First-principles data

Within r²SCAN molecular dynamics, one impact of a neutral 6.8 eV Xe atom on clean (111)-oriented platinum surface (approach at 45° from perpendicular, extrapolated incoming path passing two first-layer Pt atoms at 1.61 and 1.20 Å, target temperature 0 K) (remark: not checked against measurements; one trajectory, not a mean) is found to have a kinetic energy of the scattered Xe of 4.25 eV, a reflected Xe energy as a percentage of its incident energy of 62.6 %, an outgoing angle of the reflected xenon atom with respect to the surface normal of 58 degrees and an angular deflection of the scattered xenon from its initial direction of 77 degrees.